At the r2SCAN level, neutral Va_Te (3-fold site) in InZr₄Te₈ (space group R3̄m) (26 atoms/cell) shows a mean radial shift ⟨Δr⟩ of the defect's first neighbours (negative if inward) of 0.503 angstrom and a greatest distance moved by any host atom of 0.621 angstrom.
According to r2SCAN, neutral Va_Se (site 1 of 3) in Sc₅GeSe₅ (space group P1̄) (33 atoms/cell) has a mean radial shift ⟨Δr⟩ of the defect's first neighbours (negative if inward) of 0.266 angstrom and a greatest distance moved by any host atom of 0.274 angstrom.